compound; system; method; remark; result
exchange reaction TaF5(g) + GeH4(g) → TaHF4(g) + GeH3F(g); -; PBE0-D3(BJ)//ωB97X-D3(BJ); "not checked against measurements; the saddle lies below the separated products"; ΔH‡(298 K) relative to separated reactants on the singlet surface 94.9 kJ/mol
reaction of WBr3F2 with HF to form WBr2F3 and HBr in the gas phase; -; ωB97M-V//ωB97X-D3(BJ); "this method missed its lab check on activation energies; the saddle lies below the separated products; strong spin-orbit coupling is left out"; enthalpy barrier at 298 K with respect to the free reactants on the doublet potential energy surface -21.6 kJ/mol
gas-phase oxidative addition RhCp + HF → RhHCpF; -; PW6B95-D3(BJ)//ωB97X-D3(BJ); the same calculation in ωB97M-V missed its lab check on activation energies; ΔH‡(298 K) relative to separated reactants on the singlet surface 26.2 kJ/mol
gas-phase abstraction Ru(PhEt)(chd) + F → Ru(cyclo[C(CH2CH2)CHCHCHCHCH])(chd) + HF; PhEt: ethylbenzene, chd: 1,3-cyclohexadiene; ωB97M-V//ωB97X-D3(BJ); this method missed its lab check on activation energies; enthalpy barrier at 298 K with respect to the free reactants on the doublet potential energy surface -99.8 kJ/mol
gas-phase reaction Hf(N(CH3)2)3Cp + HOSiH2OSiH2OH → Hf(OSiH2OSiH2OH)(N(CH3)2)2Cp + HN(CH3)2; "path: direct proton transfer from the second OH; second reactant: a molecular model of a pair of neighbouring silanols; surface modeled: silica"; PW6B95-D3(BJ)//ωB97X-D3(BJ); not checked against measurements; ΔH‡(298 K) relative to separated reactants on the singlet surface -52.4 kJ/mol
vapor-phase exchange reaction [Rh(hfac)(CO)2] + Al(CH3)2Cl → RhCl(CO)2 + [Al(hfac)(CH3)2]; hfac: hexafluoroacetylacetonate; PBE0-D3(BJ)//ωB97X-D3(BJ); "not checked against measurements; the saddle lies below the separated products"; ΔH‡(298 K) relative to separated reactants on the singlet surface -43.0 kJ/mol
the gas-phase oxidative addition IrH(CO)3 + SiH2Cl2 → IrH(SiH2Cl)Cl(CO)3; -; PW6B95-D3(BJ)//ωB97X-D3(BJ); the same calculation in ωB97M-V missed its lab check on activation energies; ΔH‡(298 K) relative to separated reactants on the singlet surface 56.5 kJ/mol
the gas-phase ligand exchange SnH3Cl + BH3 → SnH4 + BH2Cl; -; ωB97M-V//ωB97X-D3(BJ); not checked against measurements; ΔH‡(298 K) relative to separated reactants on the singlet surface 4.0 kJ/mol
exchange reaction VCl4(g) + Si2H6(g) → VHCl3(g) + SiH3SiH2Cl(g); -; CCSD(T)//ωB97X-D3(BJ); "not checked against measurements; its basis overbinds saddles with such heavy atoms, so the barrier is probably too low"; enthalpy barrier at 298 K with respect to the free reactants on the doublet potential energy surface 105.0 kJ/mol
the gas-phase ligand exchange SnH2(CH3)2 + SiH4 → SnH3(CH3) + SiH3CH3; -; PBE0-D3(BJ)//ωB97X-D3(BJ); not checked against measurements; ΔH‡(298 K) relative to separated reactants on the singlet surface 248.4 kJ/mol
the gas-phase oxidative addition Ru(CO)4 + HF → RuHF(CO)4; -; r2SCAN-D4//ωB97X-D3(BJ); the same calculation in ωB97M-V missed its lab check on activation energies; ΔH‡(298 K) relative to separated reactants on the singlet surface 48.3 kJ/mol
bimolecular oxidative-addition reaction between IrH(CO)3(g) and CH3OH(g) producing IrH2(CH3O)(CO)3(g); -; PW6B95-D3(BJ)//ωB97X-D3(BJ); the same calculation in ωB97M-V missed its lab check on activation energies; ΔH‡(298 K) relative to separated reactants on the singlet surface 137.1 kJ/mol
the gas-phase protolysis WOCl3I + HI → WOCl2I2 + HCl; -; r2SCAN-D4//ωB97X-D3(BJ); the same calculation in ωB97M-V missed its lab check on activation energies; ΔH‡(298 K) relative to separated reactants on the singlet surface 41.3 kJ/mol
the gas-phase protolysis Si(CH3)4 + CH3SH → Si(CH3)3(SCH3) + CH4; -; ωB97M-V//ωB97X-D3(BJ); this method missed its lab check on activation energies; ΔH‡(298 K) relative to separated reactants on the singlet surface 223.9 kJ/mol
the gas-phase ligand exchange BBr2CH3 + Al(CH3)3 → BBr(CH3)2 + Al(CH3)2Br; -; r2SCAN-D4//ωB97X-D3(BJ); not checked against measurements; ΔH‡(298 K) relative to separated reactants on the singlet surface -13.3 kJ/mol
reaction of Si(OCH3)4 with HCOOH to form Si(OCH3)3(OCHO) and CH3OH in the gas phase; -; PBE0-D3(BJ)//ωB97X-D3(BJ); the same calculation in ωB97M-V missed its lab check on activation energies; ΔH‡(298 K) relative to separated reactants on the singlet surface 29.6 kJ/mol